DFT results

Formula; Symmetry; System; Functional; Remark; Result; observed
cubic Cu3PSe4; P-43m, #215; -; DFT-LDA; -; lowest optical phonon at the zone centre (negative if imaginary) 61.62 cm⁻¹; -
CsCl-type RhHf; -; -; MS2; -; "density of states within about 0.2 eV of the Fermi level 0.926 states/eV per atom; mean Fermi velocity 5.508 10⁵ m/s"; -
trigonal TiPtS3Se; P3m1, #156; -; rVV10; -; "density of states within about 0.2 eV of the Fermi level 0.684 states/eV per atom; spin polarisation near the Fermi level 35.13 %; shear modulus (Hill average) 9.69 GPa; Young's modulus (Hill average) 27.25 GPa; elastic constant C11 97.97 GPa; elastic constant C12 50.80 GPa"; -
orthorhombic BeCu2Br2Cl2; Fmm2, #42; -; BEEF-vdW; doubtful; hole mass (harmonic mean over directions) 2.030 m_e; -
TaAs; I41md; -; HSE12s; -; lowest optical phonon at the zone centre (negative if imaginary) 129.6 cm⁻¹; -
triclinic Gd3CuO6; P-1, #2; -; r2SCAN meta-GGA; -; bulk modulus 138 GPa; -
orthorhombic SiSn; Fmmm, #69; -; r2SCAN meta-GGA; -; "lattice constant a 4.161 Å; lattice constant b 9.962 Å; lattice constant c 10.99 Å; density 4.279 g/cm³; mean distance to the nearest neighbour 2.523 Å; shortest distance from Si to its first shell of neighbours 2.421 Å"; -
tetragonal TiNbWAl; P4mm, #99; -; HISS+SOC; -; computed band gap 0.00 eV; -
monoclinic KNaSb2O4; C2, #5; -; r2SCAN meta-GGA; -; "hole mass (harmonic mean over directions) 1.511 m_e; highest zone-centre vibration of the computed cell 616.0 cm⁻¹"; -
orthorhombic ScAsO4; Cmmm, #65; -; DFT-LDA; -; formation energy -2.40 eV per atom; -
rocksalt ZnO; -; uniaxially strained by +0.5% along [001]; AM05; -; computed band gap 0.91 eV; unstrained ZnO (phase not stated): band gap = 3.2 eV (probably optical gap)
hexagonal BaGeTeO6; P-6c2, #188; -; SevenNet-l3i5 (machine-learned potential); without LO-TO splitting; highest zone-center phonon frequency 690 cm⁻¹; -